Task: estimate the rev-vdW-DF2//r2SCAN+rVV10 result for the reaction RuCp2 → C10H9Ru* + H* (by C-H scission; RuCp2 = bis(cyclopentadienyl)ruthenium) at a full inhibitor layer of aniline (bound by aniline → C6H6N* + ½ H2; 1.9 per nm²) on clean ruthenium (0001) surface (lateral cell area: 1.57 nm²) (remark: not checked against measurements).
Answer: transition-state level, with the zero of energy at the separated reactants -0.23 eV, reaction barrier from the adsorbed state 0.53 eV, increase in TS energy caused by the inhibitor, relative to the uninhibited surface, each at its best site 1.49 eV and reaction energy from the separated reactants to the adsorbed products -0.97 eV

Q: What does rev-vdW-DF2//r2SCAN+rVV10 give for the reaction [C6H5S]* + HfCl4 → Cl* + [C6H5S]HfCl3 at a full inhibitor layer of benzenethiol (bound by PhSH + NH2* → C6H5S* + NH3; 3.4 per nm²), less one molecule per cell, on amorphous Si₃N₄ with 4.3×10¹⁴ cm⁻² NH₂ and 4.3×10¹⁴ cm⁻² NH (lateral cell area: 1.16 nm²) (remark: not checked against measurements; an unconfirmed saddle; its edge-sharing tetrahedra may be unusually reactive; one patch of a glass that a learned potential made; the slab has a lower form)?
A: The transition-state level, with the zero of energy at the separated reactants is 0.63 eV and the reaction barrier from the adsorbed state is 1.77 eV.

Q: What does rev-vdW-DF2//r2SCAN+rVV10 give for the reaction [C4H10O2Si]H* + MoO2Cl2 → [C4H10O2Si]MoO2Cl* + HCl at a full inhibitor layer of butyltrihydroxysilane (bound by Si(nBu)(OH)3 + H* → SiC4H11O2* + H2O; 2.8 per nm²) on OH-terminated amorphous SiO₂ (4.1 OH nm⁻²) (lateral cell area: 1.45 nm²) (remark: not checked against measurements; one patch of a glass that a learned potential made; the slab has a lower form)?
A: The transition-state level, with the zero of energy at the separated reactants is -0.07 eV, the reaction barrier from the adsorbed state is 0.73 eV, the reaction energy from the separated reactants to the adsorbed products is -0.25 eV and the reaction energy from the separated reactants to the separated products is -0.02 eV.

Task: estimate the PBE0-D3(BJ) on r2SCAN+rVV10 geometries result for the reaction Si-O + HF → Si-F + H-O of one molecule with one Si-O bond in a-Si₄O₅N₂ (a single typical 1.61 Å bond between the attacked Si (bound to 2 O, 2 N) and the leaving O (bound to 2 Si, bond angle 167°)) (remark: barely checked against measurements; a learned potential made the glass; other bonds change too; probably about 0.2 eV too low, to judge by coupled cluster on molecules; a higher saddle may lie on the way).
Answer: ΔE‡ (relative to the separated gas molecule and glass) 1.19 eV and reaction barrier measured from the molecule's most stable state beside the bond 1.48 eV

Q: What does optB88-vdW//r2SCAN+rVV10 give for the reaction HfCl4 → HfCl3* + Cl* at a full inhibitor layer of acetylacetone (enol) (bound by Hacac → C5H7O2* + ½ H2; 2.4 per nm²) on clean platinum (111) surface (lateral cell area: 1.67 nm²) (remark: not checked against measurements)?
A: The transition-state level, with the zero of energy at the separated reactants is -0.28 eV, the reaction barrier from the adsorbed state is 0.72 eV, the increase in TS energy caused by the inhibitor, relative to the uninhibited surface, each at its best site is 0.95 eV and the reaction energy from the separated reactants to the adsorbed products is -0.44 eV.

Q: What does RPBE//r2SCAN+rVV10 give for the reaction HfCpCl3 → C5H4Cl3Hf* + H* (by C-H scission; HfCpCl3 = trichloro(cyclopentadienyl)hafnium) on clean tungsten (110) surface (lateral cell area: 1.13 nm²) (remark: r2SCAN+rVV10 missed its lab check on barriers; a lower path may exist)?
A: The transition-state level, with the zero of energy at the separated reactants is 0.02 eV.

Task: estimate the rev-vdW-DF2 on r2SCAN+rVV10 geometries result for the reaction Si-N + HBr → Si-Br + H-N of one molecule with one Si-N bond in a-Si₂N₂O (reaction at one 1.87 Å bond selected for a low product state, where the attacked Si has 1 O and 3 N ligands and the departing N binds 3 Si at 89° and 153° to that bond) (remark: barely checked against measurements; a learned potential made the glass; probably about 0.2 eV too low, to judge by coupled cluster on molecules).
Answer: ΔE‡ (relative to the separated gas molecule and glass) 1.65 eV and reaction barrier measured from the molecule's most stable state beside the bond 1.17 eV

Q: What does rev-vdW-DF2//r2SCAN+rVV10 give for the reaction [C4H9O3P]H* + MoCl5 → [C4H9O3P]MoCl4* + HCl at a full inhibitor layer of butylphosphonic acid (bound by BuPO3H2 + OH* → PC4H10O3* + H2O; 4.7 per nm²), less one molecule per cell, on OH-terminated amorphous Ta₂O₅ (4.7 OH nm⁻²) (lateral cell area: 1.27 nm²) (remark: not checked against measurements; from a constrained structure, not a true saddle; one patch of a glass that a learned potential made; the products lie above the transition state; the reference layer relaxed to a lower form; the slab has a lower form)?
A: The transition-state level, with the zero of energy at the separated reactants is -0.52 eV.

Task: estimate the rev-vdW-DF2//r2SCAN+rVV10 result for the reaction O-H* + MoCl5 → O-MoCl4* + HCl at a full inhibitor layer of aniline (bound by aniline + OH* → C6H6N* + H2O; 2.3 per nm²), less one molecule per cell, on hydroxylated m-ZrO₂(1̄11) surface (4.5 bridging OH/nm²) (lateral cell area: 1.33 nm²) (remark: not checked against measurements; its electronic state is in doubt).
Answer: transition-state level, with the zero of energy at the separated reactants -1.46 eV, reaction barrier from the adsorbed state 0.59 eV and increase in TS energy caused by the inhibitor, relative to the uninhibited surface, each at its best site 0.24 eV

Task: estimate the RPBE//r2SCAN+rVV10 result for the reaction O-H* + Ir(acac)3 → O-Ir(acac)2* + Hacac (first ligand exchange) on hydroxylated monoclinic HfO2(-111), with 2.3 terminal OH and 2.3 bridging OH per nm² (1.31 nm² cell) (remark: r2SCAN+rVV10 missed its lab check on barriers; a structure isn't fully relaxed; crowded by its periodic images).
Answer: ΔE‡ measured from the infinitely separated reactants 2.63 eV

Task: estimate the optB88-vdW//r2SCAN+rVV10 result for the reaction HfCl4 → HfCl3* + Cl* at a full inhibitor layer of pyrrole (bound by pyrrole → C4H4N* + ½ H2; 4.0 per nm²) on clean copper (111) surface (lateral cell area: 1.48 nm²) (remark: not checked against measurements; an unconfirmed saddle; the inhibitors move aside, over an unknown barrier).
Answer: transition-state level, with the zero of energy at the separated reactants -0.78 eV, reaction barrier from the adsorbed state 0.35 eV and increase in TS energy caused by the inhibitor, relative to the uninhibited surface, each at its best site -0.07 eV

Task: estimate the r2SCAN+rVV10 result for the reaction MoOCl4 → MoOCl3* + Cl* at a full inhibitor layer of aniline (bound by aniline → C6H6N* + ½ H2; 4.5 per nm²), less one molecule per cell, on bare TiN(100) slab (lateral cell area: 1.78 nm²) (remark: not checked against measurements).
Answer: transition-state level, with the zero of energy at the separated reactants -3.66 eV, reaction barrier from the adsorbed state 0.56 eV, increase in TS energy caused by the inhibitor, relative to the uninhibited surface, each at its best site 1.80 eV and reaction energy from the separated reactants to the adsorbed products -3.73 eV

Q: What does r2SCAN on r2SCAN+rVV10 geometries give for the reaction Si-CH3 + HCl → Si-Cl + CH4 of one molecule with one Si-CH3 bond in methylated silica glass (SiCOH) with three Si atoms for every two methyl groups (simulation cell Si₂₇C₁₈O₄₅H₅₄) (single site chosen for a low-energy transition state: bond length 1.83 Å, Si under attack with 3 O and 1 C neighbors, departing C with 3 H and 1 Si neighbors and angles to the bond of 111°, 111° and 111°) (remark: barely checked against measurements; the glass is a bond-switching model; probably about 0.2 eV too low, to judge by coupled cluster on molecules)?
A: The ΔE‡ (relative to the separated gas molecule and glass) is 1.61 eV and the reaction barrier measured from the molecule's most stable state beside the bond is 1.59 eV.

Q: What does r2SCAN on r2SCAN+rVV10 geometries give for the reaction Si-Si + H2O → Si-OH + H-Si of one molecule with one Si-Si bond in amorphous hydrogenated silicon carbide (a-SiC:H) containing 42 at.% hydrogen (Si₄₀C₄₄H₆₀ model) (one typical scissile bond of 2.31 Å, first coordination shell of the attacked Si: 1 H, 2 C, 1 Si, of the leaving Si: 2 C, 2 Si at 103°, 113° and 114° from the bond) (remark: barely checked against measurements; the glass is a bond-switching model; other bonds change too; probably about 0.2 eV too low, to judge by coupled cluster on molecules)?
A: The ΔE‡ (relative to the separated gas molecule and glass) is 2.54 eV and the reaction barrier measured from the molecule's most stable state beside the bond is 2.62 eV.

Task: estimate the rev-vdW-DF2//r2SCAN+rVV10 result for the reaction Hf(NMe2)4 → Hf(NMe2)3* + NMe2* (with further changes of bonds; Hf(NMe2)4 = tetrakis(dimethylamido)hafnium) on hydroxylated wurtzite ZnO(0001), with 5.6 bridging OH per nm² (1.08 nm² cell) (remark: r2SCAN+rVV10 missed its lab check on barriers; crowded by its periodic images; the polar slab has an unscreened field; the saddle may be that of another motion).
Answer: transition-state level, with the zero of energy at the separated reactants -2.50 eV

Q: What does r2SCAN on r2SCAN+rVV10 geometries give for the reaction Si-N + H2O → Si-OH + H-N of one molecule with one Si-N bond in hydrogenated amorphous silicon nitride (a-SiN:H, 20 at.% H, Si₄₄N₆₂H₂₆ supercell) (one bond chosen as representative, 1.76 Å long, coordination 4 N at the attacked Si and 3 Si at the leaving N, angles to the bond at that N 120° and 122°) (remark: barely checked against measurements; the glass is a bond-switching model; probably about 0.2 eV too low, to judge by coupled cluster on molecules; the attacked bond doesn't fully break)?
A: The ΔE‡ (relative to the separated gas molecule and glass) is 2.02 eV and the reaction barrier measured from the molecule's most stable state beside the bond is 2.16 eV.

Task: estimate the rev-vdW-DF2//r2SCAN+rVV10 result for the reaction MoCl5 → MoCl4* + Cl* at a full inhibitor layer of bis(dimethylamino)dimethylsilane (bound by SiMe2(NMe2)2 + H* → SiC4H12N* + C2H7N; 2.0 per nm²) on OH-terminated amorphous TiO₂ (4.1 OH nm⁻²) (lateral cell area: 1.46 nm²) (remark: not checked against measurements; one patch of a glass that a learned potential made).
Answer: transition-state level, with the zero of energy at the separated reactants -0.42 eV and increase in TS energy caused by the inhibitor, relative to the uninhibited surface, each at its best site 0.68 eV

Q: What does PBE0-D3(BJ) on r2SCAN+rVV10 geometries give for the reaction Si-C + NH3 → Si-NH2 + H-C of one molecule with one Si-C bond in amorphous SiBCN with 8% H (modelled as Si28B24N54C8H10) (at one 1.93 Å bond picked for a low transition state, with the attacked Si bonded to 3 N and 1 C, and the leaving C to 2 B and 2 Si at angles of 95°, 112° and 129° to the bond) (remark: barely checked against measurements; the glass is a bond-switching model; this glass's gap and easiest reactions may be those of defects; probably about 0.2 eV too low, to judge by coupled cluster on molecules)?
A: The ΔE‡ (relative to the separated gas molecule and glass) is 0.21 eV and the reaction barrier measured from the molecule's most stable state beside the bond is 1.08 eV.

Task: estimate the r2SCAN+rVV10 result for the ligand transfer O* + SF4 → O-SF3* + F*, which hands F to a top Co atom (originally bonded to 5 O) on clean (100) surface of CoO (lateral cell area of 1.42 nm²) (remark: not checked against measurements; a higher saddle may lie on the way).
Answer: relative energy of the transition state, with the separated reactants as zero -0.89 eV and activation energy of the reverse reaction 0.33 eV

Task: estimate the rev-vdW-DF2//r2SCAN+rVV10 result for the reaction MoCl5 → MoCl4* + Cl* at a full inhibitor layer of 3-hexyne (bound by hexyne + H* → C6H11*; 2.7 per nm²) on amorphous MoO₃, OH coverage 4.1 nm⁻² (native MoOx model) (lateral cell area: 1.46 nm²) (remark: not checked against measurements; an unconfirmed saddle; may be too low, as electrons probably enter the slab's coarsely sampled conduction band; one patch of a glass that a learned potential made).
Answer: transition-state level, with the zero of energy at the separated reactants -0.77 eV and increase in TS energy caused by the inhibitor, relative to the uninhibited surface, each at its best site -0.02 eV

Q: What does optB88-vdW//r2SCAN+rVV10 give for the reaction Hf(NMe2)4 → C8H23HfN4* + H* (by C-H scission; Hf(NMe2)4 = tetrakis(dimethylamido)hafnium) at a full inhibitor layer of acetic acid (bound by AcOH → C2H3O* + O* + ½ H2; 3.9 per nm²), less one molecule per cell, on clean molybdenum (110) surface (lateral cell area: 1.54 nm²) (remark: not checked against measurements; an unconfirmed saddle)?
A: The transition-state level, with the zero of energy at the separated reactants is -1.28 eV, the reaction barrier from the adsorbed state is 0.38 eV and the increase in TS energy caused by the inhibitor, relative to the uninhibited surface, each at its best site is 1.49 eV.

Q: What does rev-vdW-DF2 on r2SCAN+rVV10 geometries give for the reaction Si-Si + H2O → Si-OH + H-Si of one molecule with one Si-Si bond in amorphous SiO_x (x = 1.5) in a supercell of composition Si₄₄O₆₆ (reaction at one typical bond 2.33 Å long, with 3 O and 1 Si around the attacked silicon and 1 O and 3 Si around the outgoing one, whose remaining bonds lie 104°, 108° and 114° from the reacting bond) (remark: barely checked against measurements; the glass is a bond-switching model; other bonds change too; probably about 0.2 eV too low, to judge by coupled cluster on molecules; the highest of 2 saddles)?
A: The ΔE‡ (relative to the separated gas molecule and glass) is 1.95 eV and the reaction barrier measured from the molecule's most stable state beside the bond is 2.28 eV.

Task: estimate the rev-vdW-DF2//r2SCAN+rVV10 result for the reaction MoO2Cl2 → MoOCl2* + O* at a full inhibitor layer of acetylacetone (enol) (bound by Hacac → C5H7O2* + ½ H2; 2.7 per nm²), less one molecule per cell, on bare Co(0001) (1.47 nm² cell) (remark: not checked against measurements; from a constrained structure, not a true saddle).
Answer: transition-state level, with the zero of energy at the separated reactants -1.51 eV, reaction barrier from the adsorbed state 0.53 eV and increase in TS energy caused by the inhibitor, relative to the uninhibited surface, each at its best site -0.04 eV

Q: What does ωB97M-V//r2SCAN+rVV10 give for the reaction Ru(tmm)(CO)3 → Ru(tmm)(CO)2* + CO (Ru(tmm)(CO)3 = tricarbonyl(trimethylenemethane)ruthenium) at a full inhibitor layer of acetic acid (bound by AcOH + OH* → C2H3O2* + H2O; 5.4 per nm²), less one molecule per cell, on OH-terminated amorphous Al₂O₃ (7.2 OH nm⁻²) (lateral cell area: 1.11 nm²) (remark: not checked against measurements; from a constrained structure, not a true saddle; one patch of a glass that a learned potential made; the reference layer relaxed to a lower form; the slab has a lower form)?
A: The transition-state level, with the zero of energy at the separated reactants is 2.41 eV, the reaction barrier from the adsorbed state is 3.05 eV and the increase in TS energy caused by the inhibitor, relative to the uninhibited surface, each at its best site is 1.71 eV.